At the DFT (r2SCAN) level, Ga4Rh5Cr (Pmmm, #47) shows an average Cr Bader charge of 0.89 e, an average Rh Bader charge of -0.71 e and an average Ga Bader charge of 0.67 e.
At the DFT (r2SCAN) level, Mg4Zn2In (R-3m) shows an unscreened free-carrier plasma energy ħω_p of 6.67 eV, a position of the lowest plasmon resonance of 11.26 eV, a plasmonic FOM (−Re ε/Im ε) at 633 nm of 1.2, a solar absorptance at zero transmittance of 19 %, a visible transmittance T_vis at a film thickness of 10 nm of 17 % and a hyperbolic window width of 0.00 eV.
According to DFT (r2SCAN), ordered Hf0.5Ti0.5Si (P21/m, #11) has a DOS at the Fermi level (SOC included) of 0.22 per eV per atom and an E_coh with spin-orbit coupling of 5.80 eV per atom.
According to DFT (r2SCAN), BiPb2Ba3O9 (P-1, #2) has a DOS at the Fermi level (SOC included) of 0.07 per eV per atom.
According to r2SCAN shifted to the HSE06 gap, CsPbNpO6 (Imma) has a refractive index n_a at 589 nm of 2.37, a refractive index along the b axis at 589 nm of 2.29 and an index of refraction along c at a wavelength of 589 nm of 2.27.
At the hybrid DFT (HSE06) level, La2RuN3 (Immm) shows a calculated smallest valence-to-conduction band separation at the same k-point of 0.83 eV.
At the hybrid DFT (HSE06) level, AgNaCsCl3 (P21/m, #11) shows a calculated smallest valence-to-conduction band separation at the same k-point of 4.16 eV and a calculated band gap including spin-orbit coupling of 4.12 eV.
According to DFT (r2SCAN), SrB2Se4 (Cc, #9) has an electron m* at 11° relative to [10−1] of 0.77 m_0, an electron m* at 16° relative to [101] of 1.7 m_0 and an effective electron mass in the b direction of 1.9 m_0.
At the DFT (r2SCAN) level, Lu4Sr3O9 (R3, #146) shows a shear elastic modulus of 57.4 GPa, an elastic modulus (E) of 150 GPa, a Poisson ratio of 0.30, a mass density of 7.50 g/cm3, a B of 127 GPa and a universal anisotropy index A^U of 0.44.
According to DFT (r2SCAN), InCu2Sr2 (Cmmm, #65) has a DOS at E_F of 0.62 per eV per atom.
At the DFT (r2SCAN) level, RhY4Se3 (Cmmm, #65) shows a reflection dip wavelength λ_dip of 700 nm and a reflectivity at the dip wavelength of 18 %.
According to hybrid DFT (HSE06), YLa4N5 (I4, #79) has a calculated smallest valence-to-conduction band separation at the same k-point of 1.02 eV and a calculated band gap including spin-orbit coupling of 0.93 eV.